DFT results

[sX-LDA] tetragonal CaY2As2(100) slab [P4/mbm, tetragonal], 11.6 Å thick: calculated VBM–CBM gap = 0.00 eV